{"compound": "NbW3S6Te2", "space_group": "Cm", "method": "r2SCAN meta-GGA", "density of states N(E) averaged over approximately EF ± 0.4 eV [states/eV per atom]": 0.279}
{"compound": "ScAgSn", "space_group": "P-6m2, #187", "method": "vdW-DF2", "density of states N(E) averaged over approximately EF ± 0.2 eV [states/eV per atom]": 0.651, "mean Fermi velocity ⟨vF⟩ [10⁵ m/s]": 3.762}
{"compound": "ZrRuPdGa", "space_group": "I-4m2, #119", "system": "point defect Vac_Ru^{0}, 32-atom supercell", "method": "r2SCAN-L", "density of states N(E) averaged over approximately EF ± 0.4 eV [states/eV per atom]": 0.415}
{"compound": "LaYGeSe", "space_group": "R3m, #160", "system": "point defect P_Ge, 1-in-7 replacement", "method": "r2SCAN meta-GGA", "substitutional energy [eV]": -2.0}
{"compound": "L12 TaRh3", "system": "point defect Cr_Rh, 1-in-24 replacement", "method": "r2SCAN meta-GGA", "substitutional energy [eV]": 0.9}
{"compound": "LaTa2N4", "space_group": "Cmcm, #63", "system": "point defect Vac_Ta^{0}, 42-atom supercell, referenced to the pure elements", "method": "r2SCAN meta-GGA", "formation energy [eV]": 4.6}
{"compound": "LaNiSnSi", "space_group": "Cmcm, #63", "method": "MACE-MPA-0 (machine-learned potential)", "heat of formation [eV per atom]": -0.7}
{"compound": "La2Au4Ga3Sb", "space_group": "P-4m2, #115", "system": "point defect Vac_La^{0}, 30-atom supercell", "method": "BEEF-vdW", "density of states N(E) averaged over approximately EF ± 0.4 eV [states/eV per atom]": 0.542}